reaction MoH2Cp2* + O* → MoH2(cyclo[CCHCHCHCH])(Cp)* + OH* on Mo(110) precovered with 6.8 O per nm², 1.75 nm² surface supercell / rev-vdW-DF2 (remark: this method missed its lab check on clean surfaces' barriers) / transition-state destabilisation relative to the clean surface, both energies referenced to the gas (positive = less stable): 1.04 eV
Si2N2O [Cmc21], P on Si's site next to interstitial H, charge -1, spin 1/2, about C1 symmetry, nucleus: Si with 1 O at 1.64 Å and 3 N at 1.70 to 1.72 Å, 2.73 Å from the atom with the most spin / DD-PBE0 on HSE06 geometries (remark: this charge is never the stable one) / integrated spin magnetization in the atom's Voronoi volume: 0.008 electrons
hydrogen atom transfer from adsorbed AlH(N(CH3)3) to the Co(0001) surface leaving adsorbed Al(N(CH3)3) / optB88-vdW//rev-vdW-DF2 (remark: the same calculation in rev-vdW-DF2 missed its lab check) / transition-state energy relative to the adsorbed reactant: 0.03 eV
isolated K atom on a suspended pristine 1T-SnS2 monolayer / HSE06+rVV10 on r2SCAN+rVV10 geometries (remark: the same calculation in r2SCAN+rVV10 missed its lab check) / binding strength at the deepest site, measured from the isolated atom (positive if bound): 2.58 eV
decomposition of chemisorbed or physisorbed CO2 to surface-bound CO and O on Al/Ni-terminated NiAl(110) / optB88-vdW//rev-vdW-DF2 (remark: not checked against measurements) / reaction energy for separately adsorbed reactants and products: -0.69 eV
gas-phase reaction AlCl2(NHiPr) → AlCl2(NH2) + propene / CCSD(T)//PBE0-D3(BJ) (remark: not checked against measurements) / H_TS − H_reactants at 298 K, single step: 319.6 kJ/mol
CH2CH adsorbed on Pt(111) / rev-vdW-DF2 / shortest interfacial C–Pt bond, adsorbate C to surface Pt: 2.06 Å / C–H bond distance in the adsorbate: 1.10 Å / length of the C–C bond in the adsorbed state: 1.47 Å
beta-silicon nitride, complex of substitutional P on the Si site and interstitial H, charge +1, spin 1/2, about C1 symmetry, nucleus: Si with 4 N at 1.72 to 1.78 Å, 2.7 Å from the atom with the most spin, mean of 2 alike / HSE06 (remark: this charge is never the stable one; the isotropic part lacks core polarization) / eigenvalue of A(²⁹Si) closest to zero: -2.04 MHz / intermediate-magnitude principal value of the ²⁹Si hyperfine tensor: -2.22 MHz / silicon-29 hyperfine interaction along the principal axis of strongest coupling: -3.58 MHz
subsurface F interstitial in IrAl(110) (Al/Ir termination), F areal density 2.0 nm⁻², energetically preferred site between 2.15 and 4.3 Å deep / rev-vdW-DF2 (remark: this method missed its lab check on pure metals) / energy of absorption per F atom from HF gas, releasing ½ H2 gas (negative for exothermic uptake): 4.52 eV
clean Cu(111) single-crystal surface, ordered monolayer of the amine C6H7N (R-NH2 → RNH2*, R = phenyl), 5.21 molecules per square nanometre, with 2 in the computational cell / rev-vdW-DF2 (remark: not checked against measurements; not every molecule is bonded to the surface) / average reaction energy per adsorbate (uncoated surface and gas as reference, negative = favourable): -0.67 eV / area-normalized reaction energy with respect to the uncoated substrate and the vapor (negative values favorable): -3.5 eV/nm²
gas-phase dissociative ionization e⁻ + Mo(Me-amd)2 → Mo(Me-amd)⁺ + Me-amd + 2 e⁻, Me-amd: N,N'-dimethylacetamidinato / ωB97M-V//ωB97X-D3(BJ) (remark: not checked against measurements) / thermodynamic threshold (T = 0 K): 10.01 eV
cuprous oxide (Cu2O) [Pn-3m], interstitial N, at the chemical-potential limit giving the lowest formation energy, Δμ(N) = -1.03 eV (elemental reference) / r2SCAN with HSE06 band edges (remark: a lower state may be missing; the defect may not keep this charge in a larger cell; an unsure finite-size correction; not checked against measurements) / formation energy at the VBM for charge state -3: 10.41 eV